Q: What does DFT (r2SCAN) give for ScAu3(100) (space group Pmmn) (top layer ScAu3, then ScAu3)?
A: The outer atoms move out from slab middle (Sc) is -0.13 Å and the outer atoms move out from slab middle (Au) is 0.03 Å.

Task: estimate the DFT (r2SCAN) result for the (010) surface of Y2Co3Si5 (space group C2/c) (ending in Si over Si and Y2Co2).
Answer: outer atoms move out from slab middle (Si) -0.54 Å

Task: estimate the DFT (r2SCAN) result for ZrMn6Ge6(0001) (space group P6/mmm) (top layer half a layer of Ge, then Ge).
Answer: outer atoms move out from slab middle (Ge) 0.06 Å

Task: estimate the DFT (r2SCAN) result for NaPTeO5(001) (space group P-1) (top layer O, then Na).
Answer: outer atoms move out from slab middle (O) 0.18 Å

Q: What does DFT (r2SCAN) give for glaserite K1.5Na0.5SO4(11-20) (top layer 2 O, then K3NaS2O4)?
A: The outer atoms move out from slab middle (O) is -0.02 Å.

Q: What does DFT (r2SCAN) give for epsilon-diiron nitride(11-21) (top layer half a layer of N, then 3 Fe)?
A: The outer atoms move out from slab middle (N) is -0.31 Å.

Q: What does DFT (r2SCAN) give for the (11-1) surface of NiIr3O6 (space group P2/m) (ending in O over 2 O)?
A: The outer atoms move out from slab middle (O) is 0.06 Å.

Q: What does DFT (r2SCAN) give for LaScSi(103) (space group I4/mmm) (top layer half a layer of Sc, then Si)?
A: The outer atoms move out from slab middle (Sc) is -0.12 Å.

Task: estimate the DFT (r2SCAN) result for the (102) surface of TaNbMn2 (space group P4/mmm) (ending in TaNbMn2 over TaNbMn2).
Answer: outer atoms move out from slab middle (Mn) -0.17 Å, outer atoms move out from slab middle (Ta) -0.03 Å and outer atoms move out from slab middle (Nb) 0.02 Å

Q: What does DFT (r2SCAN) give for the (100) surface of Cu2MgSiSe2S2 (space group C2) (ending in half a plane of Cu over SeS)?
A: The outer atoms move out from slab middle (Cu) is -1.07 Å.

Task: estimate the r²SCAN+U result for Sr2Mn2SnO8(110) (space group C2/m) (top layer O, then O and Sr).
Answer: outer atoms move out from slab middle (O) -0.38 Å

Q: What does DFT (r2SCAN) give for NiPS(210) (space group P213) (top layer S (out of PS), then Ni, P (out of PS) and PS)?
A: The outer atoms move out from slab middle (S) is -0.05 Å.

Task: estimate the r²SCAN+rVV10 result for a (100) slab of silver nitrite (AgNO2) (space group Imm2) (top layer AgNO2, then AgNO2).
Answer: outer atoms move out from slab middle (Ag) -0.21 Å, outer atoms move out from slab middle (N) 0.08 Å and outer atoms move out from slab middle (O) 0.07 Å

Task: estimate the DFT (r2SCAN) result for Ti2Ta2C3(001) (space group C2/m) (top layer Ti, then C).
Answer: outer atoms move out from slab middle (Ti) -0.14 Å

Task: estimate the DFT (r2SCAN) result for BaSr5O6(10-1) (space group C2/m) (top layer BaSr5O6, then BaSr5O6).
Answer: outer atoms move out from slab middle (O) -0.10 Å, outer atoms move out from slab middle (Ba) 0.15 Å and outer atoms move out from slab middle (Sr) -0.06 Å

Q: What does DFT (r2SCAN) give for Sr2VO4Cl(011) (space group Pbcm) (top layer O, then Cl)?
A: The outer atoms move out from slab middle (O) is -0.02 Å.

Task: estimate the DFT (r2SCAN) result for Pd13Ge2(11-2) (space group P-1) (top layer Pd13Ge2, then Pd13Ge2).
Answer: outer atoms move out from slab middle (Ge) -0.13 Å

Q: What does DFT (r2SCAN) give for CuMnCrO4(011) (space group Imma) (top layer half a layer of Mn, then Cu)?
A: The outer atoms move out from slab middle (Mn) is -0.05 Å.

Task: estimate the r²SCAN+rVV10 result for CaBiS2F(112) (space group P4/nmm) (top layer S (out of CaS), then Bi, half a layer of F, S, Ca (out of CaS) and CaS).
Answer: outer atoms move out from slab middle (S) -0.11 Å

Task: estimate the DFT (r2SCAN) result for ThCr2Si2-type BaRu2As2(101) (space group I4/mmm) (top layer As, then Ru).
Answer: outer atoms move out from slab middle (As) -0.01 Å

Q: What does DFT (r2SCAN) give for a (001) slab of SRO (SrRuO3) (space group C2221) (top layer half a layer of SrO, then O and Ru)?
A: The outer atoms move out from slab middle (O) is 0.22 Å and the outer atoms move out from slab middle (Sr) is 0.03 Å.

Q: What does DFT (r2SCAN) give for Y2NiRu(100) (space group P4/mmm) (top layer half a layer of NiRu, then 2 Y)?
A: The outer atoms move out from slab middle (Ni) is -0.44 Å and the outer atoms move out from slab middle (Ru) is -0.42 Å.

Q: What does r²SCAN+U give for CaV2O4(130) (space group C2221) (top layer CaO, then 2 O)?
A: The outer atoms move out from slab middle (O) is 0.15 Å and the outer atoms move out from slab middle (Ca) is -0.04 Å.

Q: What does DFT (r2SCAN) give for the (10-11) surface of K2SrNb6Cl18 (space group R-3) (ending in half a plane of Sr over Cl)?
A: The outer atoms move out from slab middle (Sr) is -0.92 Å.